First-principles data

SiCl3CH3 adsorbed on Si-terminated tetragonal MoSi2(112) by detailed balance with unit sticking on optB88-vdW//rev-vdW-DF2 (remark: the same calculation in rev-vdW-DF2 missed its lab check on binding energies) -> log10(k$_d$/s⁻¹) for desorption at 200 °C 10.9, log10(k$_d$/s⁻¹) for desorption at 300 °C 11.7, log10(k$_d$/s⁻¹) for desorption at 400 °C 12.2
SiH$_3$CH$_3$ on Si-terminated Mo$_3$Si(110) by detailed balance with unit sticking on r2SCAN+rVV10//rev-vdW-DF2 (remark: the same calculation in rev-vdW-DF2 missed its lab check on binding energies) -> log10(k$_d$/s⁻¹) for desorption at 200 °C 0.7, log10(k$_d$/s⁻¹) for desorption at 300 °C 3.5, log10(k$_d$/s⁻¹) for desorption at 400 °C 5.4